Relaxed structures from a DFT study of perovskite SrHfO3 with 1 Ge for Hf in 8 formula units; stress-free

They can include metastable forms, forms that only their symmetry keeps from distorting, and reference structures, such as a clean host or a free molecule. Many lattices were held, and may come from another functional. Learned potentials proposed many of the starting structures, and made any amorphous part.

A crystal, started in the perovskite structure (GeHf7Sr8O24), relaxed in PBEsol with the lattice free:
{"group": "P-1", "cell": {"a": 8.074, "b": 8.082, "c": 8.087, "alpha": 89.9, "beta": 89.95, "gamma": 89.97}, "sites": [["Ge", "1c", 0, 0.5, 0], ["Hf", "1a", 0, 0, 0], ["Hf", "1b", 0, 0, 0.5], ["Hf", "1d", 0.5, 0, 0], ["Hf", "1e", 0.5, 0.5, 0], ["Hf", "1f", 0.5, 0, 0.5], ["Hf", "1g", 0, 0.5, 0.5], ["Hf", "1h", 0.5, 0.5, 0.5], ["O", "2i", 0.0189, 0.485, 0.7601], ["O", "2i", 0.0206, 0.7397, 0.9839], ["O", "2i", 0.047, 0.2506, 0.4855], ["O", "2i", 0.0472, 0.9832, 0.2493], ["O", "2i", 0.2397, 0.4837, 0.0208], ["O", "2i", 0.2493, 0.5505, 0.4874], ["O", "2i", 0.2493, 0.0262, 0.959], ["O", "2i", 0.2496, 0.9653, 0.5515], ["O", "2i", 0.4535, 0.2504, 0.4626], ["O", "2i", 0.4564, 0.9587, 0.2496], ["O", "2i", 0.4796, 0.4578, 0.7507], ["O", "2i", 0.4798, 0.7493, 0.9557], ["Sr", "2i", 0.2429, 0.7362, 0.2365], ["Sr", "2i", 0.2447, 0.2424, 0.2352], ["Sr", "2i", 0.2456, 0.7341, 0.7524], ["Sr", "2i", 0.2493, 0.2448, 0.7388]]}

A crystal, started in the perovskite structure (GeHf7Sr8O24), relaxed in r2SCAN+rVV10 with the lattice free:
{"group": "R-3", "cell": {"a": 11.445, "c": 13.978}, "sites": [["Ge", "3a", 0, 0, 0], ["Hf", "3b", 0, 0, 0.5], ["Hf", "9d", 0, 0.5, 0.5], ["Hf", "9e", 0, 0.5, 0], ["O", "18f", 0.0122, 0.7829, 0.7385], ["O", "18f", 0.0137, 0.731, 0.2355], ["O", "18f", 0.0401, 0.8756, 0.4141], ["O", "18f", 0.0734, 0.1602, 0.9209], ["Sr", "6c", 0, 0, 0.253], ["Sr", "18f", 0.0118, 0.5037, 0.7497]]}

A crystal, started in the perovskite structure (GeHf7Sr8O24), relaxed in LDA with the lattice free:
{"group": "P-1", "cell": {"a": 8.004, "b": 8.011, "c": 8.017, "alpha": 89.91, "beta": 89.92, "gamma": 89.94}, "sites": [["Ge", "1c", 0, 0.5, 0], ["Hf", "1a", 0, 0, 0], ["Hf", "1b", 0, 0, 0.5], ["Hf", "1d", 0.5, 0, 0], ["Hf", "1e", 0.5, 0.5, 0], ["Hf", "1f", 0.5, 0, 0.5], ["Hf", "1g", 0, 0.5, 0.5], ["Hf", "1h", 0.5, 0.5, 0.5], ["O", "2i", 0.0192, 0.4837, 0.7603], ["O", "2i", 0.021, 0.7395, 0.9828], ["O", "2i", 0.0491, 0.2505, 0.4839], ["O", "2i", 0.0492, 0.9817, 0.2493], ["O", "2i", 0.2394, 0.4834, 0.021], ["O", "2i", 0.2493, 0.5529, 0.4876], ["O", "2i", 0.2494, 0.0274, 0.9575], ["O", "2i", 0.2496, 0.9648, 0.5539], ["O", "2i", 0.4516, 0.2504, 0.4613], ["O", "2i", 0.4547, 0.9573, 0.2497], ["O", "2i", 0.4791, 0.7494, 0.9536], ["O", "2i", 0.4792, 0.4558, 0.7506], ["Sr", "2i", 0.2429, 0.735, 0.2355], ["Sr", "2i", 0.2447, 0.2411, 0.2339], ["Sr", "2i", 0.2452, 0.7332, 0.7524], ["Sr", "2i", 0.2492, 0.2443, 0.7375]]}
